formula	space group	method	calculated band gap [eV]
Rb2Na2HgAs2	R-3m	GW (G0W0 from HSE06)	1.7